Within r2SCAN+rVV10, the band of the O-H stretch of weakly hydrogen-bonded OH bonded to Si (3 modes per cell) at the reacting site before the step La-O-H* + HfCl4 → La-O-HfCl3* + HCl (earlier: LaCp3 binds at O-H and loses Cp as CpH, then H2O replaces the grafted group's Cp with OH, releasing CpH (twice)) on α-cristobalite SiO2(101) with 4.9 single silanols per nm² (1.6 nm² cell) (remark: such values missed their lab check in r2SCAN+rVV10; other bonds also changed, which the equation doesn't show; rough for a hydrogen-bonded group) is found to have an anharmonic wavenumber (Morse estimate) of 3569 cm-1.

the reaction Rh(Me-amd)(CO)2* → Rh(CH3NC(CH3)NCH2)(CO)2* + H* on Rh(111) precovered with 10.2 O per nm² (1.57 nm² cell, Me-amd: N,N'-dimethylacetamidinate) was studied in optB88-vdW//rev-vdW-DF2 (remark: the same calculation in rev-vdW-DF2 missed its lab check on clean surfaces' barriers; any barrier to entering the layer is left out), where its energy of the transition state relative to the gas-phase reactant equals -1.22 eV.

A Cl atom (in Cl4W; bonded to W, and to Al of the surface; one of 2 alike) of the adsorbed product of the step WCl5 → WCl4* + Cl* on bare (111)-oriented aluminum surface (at a coverage of 0.91/nm²) was studied in RPBE ΔSCF on r2SCAN+rVV10 geometries (remark: not checked against measurements; the product may have lower forms), where its core-level Cl 2p3/2 binding-energy shift (relative to Cl bonded to H in gaseous HCl, after adding the adsorbate-free surface's work function) equals -4.33 eV.

Within r2SCAN+rVV10, a surface O atom (bonded to H and 2 Al, and to Ta of the adsorbate; donating 2 H bonds to O; level with the adsorbate-free surface's top heavy atom) beside the adsorbed product of the step O-H* + O-TaCl4* → (O)2TaCl3* + HCl (earlier: TaCl5 binds at O-H and loses Cl as HCl) on hydroxylated alpha-phase Al2O3 (0001) with 15.3 × 10¹⁴ bridging OH groups per cm² (at a coverage of 0.73/nm²) (remark: the product may have lower forms) is found to have a bond length O-H of 0.98 Å, a shortest bond length O-Al of 1.87 Å, a longest bond length O-Al of 2.06 Å, a bond length O-Ta (to the adsorbate) of 2.21 Å and a shortest hydrogen-bond length from H to its acceptor (donated to O) of 2.06 Å.

the reaction Ir(C2H4)2(Cp)* + O* → Ir(cyclo[CCHCHCHCH])(C2H4)2* + OH* on Ir(111) precovered with 5.0 O per nm² (A = 1.61 nm²) was studied in harmonic transition-state theory on rev-vdW-DF2 (remark: this method missed its lab check on clean surfaces' barriers; a lower path, on which other bonds change too, may exist; may be too fast, as any rise to the separated fragments isn't counted), where its log10 of the forward rate constant in s⁻¹ (200 °C, per site at unit coverages) equals 8.0, its log10 of the forward rate constant in s⁻¹ (300 °C, per site at unit coverages) equals 8.8 and its log10 of the forward rate constant in s⁻¹ (400 °C, per site at unit coverages) equals 9.4.

Within PBEsol on HSE06 geometries, a Ga dangling bond (backed by three N) with added OH (charge 0; 0.2 Å into the amorphous Al2SiO5 from the interface at the Ga face (0001) of GaN; nearest its centre are O at 0.6 Å, H at 1.0 Å and Ga at 1.4 Å) in a stack of GaN(0001) with an overlayer of Al2SiO5 (remark: atoms' shifts narrowly missed their lab check; one small model of the interface) is found to have an initial-state O 1s binding-energy shift caused by the defect (one atom 3.2 Å from the defect's centre, the higher in value of 2 sorts there) of -0.04 eV, an initial-state Ga 2p binding-energy shift caused by the defect (one atom 3.3 Å from the defect's centre) of 0.06 eV, an initial-state Al 2p binding-energy shift caused by the defect (one atom 3.4 Å from the defect's centre) of 0.12 eV, an initial-state Si 2p binding-energy shift caused by the defect (one atom 3.5 Å from the defect's centre) of 0.05 eV, an initial-state Al 2p binding-energy shift caused by the defect (one atom 4.2 Å from the defect's centre) of 0.08 eV and an initial-state Ga 2p binding-energy shift caused by the defect (one atom 4.3 Å from the defect's centre) of 0.14 eV.

Within PBEsol on HSE06 geometries, a nearest-neighbor Nb_Zr–La_Zr pair in monoclinic ZrO2 (charge +1, spin 1/2, about C1 symmetry, nucleus: La with 7 O at 2.31 to 2.43 Å, part of the defect, 4.39 Å from the atom with the most spin) (remark: a lower, rearranged state exists) is found to have a net spin on the atom (in its Voronoi cell) of 0.027 electrons.

Within LAK on r2SCAN geometries, a Zn atom (bonded to 4 O; 3.60 Å from the defect) at interstitial H (charge -1; as a hydroxyl; nearest metals Zn at 2.1 Å, Zn at 2.4 Å, In at 2.7 Å, In at 2.8 Å and In at 2.9 Å) in amorphous In-Zn-O with In:Zn = 2:1 (remark: such values missed their lab check; a learned potential made the glass; it may ionize in a larger cell; metals trap two of the electrons, and in HSE06 such forms are almost never as stable as charge +1) is found to have a quadrupole coupling C_Q of ⁶⁷Zn of -22.6 MHz.

As_Al near the interface of Al2O3-capped, cation-terminated In0.5Ga0.5As(001) (1.5 Å into the amorphous Al2O3 from interface 1, the upper cation-terminated (001) face of In0.5Ga0.5As against Al2O3, at a site bonded to 4 O) was studied in HSE06 (remark: one site in one model; one charge is only metastable; not converged with the cell's size; this method missed its lab check), where its transition level above valence band of In0.5Ga0.5As (0/-1) equals 1.54 eV, its transition level below conduction band of In0.5Ga0.5As (0/-1) equals -1.02 eV, its transition level above valence band of amorphous Al2O3 (0/-1) equals 3.84 eV and its transition level below conduction band of amorphous Al2O3 (0/-1) equals 1.60 eV.

Within r2SCAN+rVV10, a surface Zn atom (bonded to 4 O; 1.3 Å below the adsorbate-free surface's top heavy atom; one of 2 alike) beside the adsorbed product of the step O-ZnMe* + H2O → O-Zn(OH)* + CH4 (earlier: ZnMe2 binds at O-H and loses Me as CH4) on hydroxyl-terminated wurtzite ZnO(0001) with bridging OH at a surface density of 5.6 nm⁻² (at a coverage of 0.92/nm²) (remark: the slab has an unscreened polarization field; the product may have lower forms) is found to have a shortest bond length Zn-O of 1.98 Å and a longest bond length Zn-O of 2.03 Å.

An O atom (bonded to 3 Al at 1.79 to 1.85 Å; 2.5 Å from the defect's centre; 5.3 Å into the amorphous Al2O3 from the other interface) at an O vacancy (charge 0; 5.2 Å into the amorphous Al2O3 from the interface) in a stack of amorphous Al2O3 on an amorphous In3GaZn2O8 substrate was studied in HSE06 ΔSCF (remark: atoms' shifts narrowly missed their lab check; one small model of the interface), where its core-level O 1s binding-energy shift (relative to the same atom without the defect) equals 0.00 eV.

Within r2SCAN+rVV10, the band of the antisymmetric Si-C stretch of CH3 bonded to Si (mixed with the rock of CH3 bonded to Si; 2 modes per cell) at the reacting site after the step N-H* + SiMe3(NMe2) → N-SiMe3* + HNMe2 on aminated m-HfO2(001) carrying 3.8 μ2-NH2 and 3.8 μ2-OH per nm² (simulation cell of 1.1 nm²) (remark: such values missed their lab check in r2SCAN+rVV10; the product may have lower forms) is found to have a harmonic wavenumber (intensity-weighted mean) of 686 cm-1 and a harmonic wavenumber with D in place of H of 561 cm-1.

Within LAK on r2SCAN geometries, an O atom (bonded to 4 In; 3.04 Å from the defect) at an O vacancy with one H 2.3 Å away (charge -1; as H on metal; the missing O was bonded to 4 In; the metals nearest to the vacant site are Ga at 1.6 Å, In at 2.2 Å, In at 2.3 Å, In at 2.6 Å and In at 3.7 Å) in amorphous In-Ga-O with In:Ga = 3:1 (remark: such values missed their lab check; a learned potential made the glass; it may ionize in a larger cell; metals trap two of the electrons, and in HSE06 such forms are almost never as stable as charge +1) is found to have a quadrupole coupling C_Q of ¹⁷O of 1.58 MHz.

Within HSE06 on r2SCAN+rVV10 geometries, Se-doped 2H-MoTe2 (P63/mmc, 6.25% of Te sites substituted, 1.6×10²¹ cm⁻³) (periodically doped bulk layered solid, neutral dopants, cell held at the pristine r2SCAN+rVV10 size and shape, no spin-orbit interaction) (remark: this method missed its lab check) is found to have a theoretical change in the band gap on doping (between the host-like band edges) of -0.005 eV.

Within harmonic transition-state theory on r2SCAN+rVV10//rev-vdW-DF2, the reaction cyclo[CCCHCHCHCH]* → CCHCHCHCHC* on Si/Ti-terminated C54-TiSi2(131) (axes a < b < c) (remark: the same calculation in rev-vdW-DF2 missed its lab check on barriers; a much lower path may exist) is found to have a log10 of the forward rate constant in s⁻¹ (200 °C) of -3.3, a log10 of the forward rate constant in s⁻¹ (300 °C) of -0.2, a log10 of the forward rate constant in s⁻¹ (400 °C) of 2.0 and a log10 of the backward rate constant in s⁻¹ (300 °C) of 3.7.

SiCl2SiCl3 adsorbed on the Si/Ti-terminated Ti5Si3(0001) surface was studied in r2SCAN+rVV10//rev-vdW-DF2 (remark: the same calculation in rev-vdW-DF2 missed its lab check; run without spin, with rev-vdW-DF2's change with spin added; the program warned about an electronic state; some starts fell apart, so it may be short-lived), where its formation energy (against HCl(g), SiH4(g) and H2(g)) equals -6.96 eV.